Simulation summary

compound & symmetry & system & theory & calculated bandgap energy [eV] \\
\hline
hexagonal ordered Nb₂In₀.₅Ga₀.₅C & P6̄m2, hexagonal & -2.4% equibiaxial strain in (0001) & DFT-HSE06 & 0.00 \\
monoclinic C₁₀H₁₂N₂ & P2₁/c, monoclinic & at 1.5 gigapascals & HSE06+D3(BJ) & 4.88 \\
monoclinic ordered Hf₀.₅Zr₀.₅N & C2/m, monoclinic & - & DFT-HSE06 & 0.00 \\
trigonal Sr₃PbTi₂O₉ & P3̄m1, trigonal & fixed Sr₃PbSn₂O₉ cell & SCAN & 1.88 \\